Mg$_{2}$CuGa$_{3}$ (No. 25) was studied in WC (remark: doubtful: it includes the strain energy of another functional's geometry), where its enthalpy of formation equals -0.1 eV atom⁻¹.
Within PET-OMat-S (machine-learned potential), WRu$_{3}$N$_{4}$ (No. 35) is found to have an enthalpy of formation of 0.3 eV atom⁻¹.
Within r2SCAN, CsLi$_{2}$F$_{3}$ (No. 71) is found to have an enthalpy of formation of -3.0 eV atom⁻¹.
YPtAuAg (No. 119) was studied in MS-PBEl, where its enthalpy of formation equals -0.7 eV atom⁻¹.
Within PET-OMAD-S (machine-learned potential), NbInGa (No. 63) is found to have an enthalpy of formation of -0.2 eV atom⁻¹.
In4As3P (Cm) was studied in HSE06, where its enthalpy of formation equals -0.3 eV atom⁻¹.
Within r2SCAN, Sc6BiSb3Te2 (C2) is found to have an enthalpy of formation of -1.2 eV atom⁻¹.
Ba2ScHfO6 (Fm-3m) was studied in r2SCAN, where its enthalpy of formation equals -3.4 eV atom⁻¹.
Within optPBE-vdW, ZrNbW2N2 (Amm2) is found to have an enthalpy of formation of -0.6 eV atom⁻¹.
TiFeCoGa (No. 216) was studied in RPA@r²SCAN, where its enthalpy of formation equals -0.5 eV atom⁻¹.
TiNi$_{4}$Pt (No. 216) was studied in r²SCAN+rVV10 (remark: doubtful: it includes the strain energy of another functional's geometry), where its enthalpy of formation equals -0.4 eV atom⁻¹.
Cu2HgSnTe4 (I-42m) was studied in r2SCAN, where its enthalpy of formation equals -0.2 eV atom⁻¹.